First-principles data

According to DFT-HSE06, an O vacancy near the interface, SiO₂ on Si₃N₄ (4.1 Å from interface 2 in a-SiO₂, coordinated by 2 Si) (remark: one site in one model; not converged with the cell's size; this method missed its lab check) has an ε(+1/-1) − E_VBM, a-SiO₂ of 4.28 eV and an EC − Et (+1/-1, a-SiO₂) of 3.19 eV.
According to DFT-HSE06, V_O near the nitrided SiO₂/polar-face 4H-SiC interface (SiO₂/C-face 4H-SiC(0001̄) after nitridation, within the amorphous SiO₂ layer 1.5 Å from interface 2, bonded neighbors of the site: 2 Si) (remark: one site in one model; a metastable level; this method missed its lab check) has an ε(+1/0) − E_VBM, a-SiO₂ of 2.75 eV and an EC − Et (+1/0, a-SiO₂) of 4.72 eV.
At the DFT-HSE06 level, a Ga dangling bond (backed by three N) near the interface of SiO2 on the polar faces of Al0.25Ga0.75N (0.5 Å into the Al0.25Ga0.75N from interface 1, the metal face, (0001), of Al0.25Ga0.75N against SiO2) (remark: one site in one model; this method failed its lab check on Si and SiC) shows an ε(0/-1) − E_VBM, a-SiO₂ of 4.65 eV and an EC − Et (0/-1, a-SiO₂) of 2.82 eV.
According to DFT-HSE06, interstitial H near the interface of SiO2 on Si(111) (9.0 Å into the Si from interface 2, bonded to 2 Si at charge +1, bonded to 1 Si at charge -1) (remark: one site in one model; a metastable level; this method missed its lab check) has an ε(0/-1) − E_VBM, a-SiO₂ of 4.29 eV and an EC − Et (0/-1, a-SiO₂) of 3.19 eV.
According to DFT-HSE06, interstitial H near the interface of amorphous SiO2 on amorphous InGaZnO4 (model 2) (5.0 Å into the amorphous SiO2 from interface 2, bonded to 1 O at charge +1, bonded to 1 Si at charge -1) (remark: one site in one model; one charge is only metastable; this method missed its lab check) has an ε(+1/-1) − E_VBM, a-SiO₂ of 4.55 eV and an EC − Et (+1/-1, a-SiO₂) of 2.92 eV.